Calculated properties

orthorhombic CaPbMn2O6 (space group Pmc21, orthorhombic) by r2SCAN+U -> heat of formation -2.04 eV atom⁻¹